At the DFT (r2SCAN) level, substitutional bismuth on the tellurium site in NaAlSTe [Pmm2, No. 25] (1/8 substitution) shows an a of 3.830 angstrom, a unit cell dimension b of 4.222 angstrom, a c lattice constant of 6.979 angstrom, a mean distance between the dopant and its 2 nearest neighbours of 2.690 angstrom and a relative change in volume per atom of 0.438 %.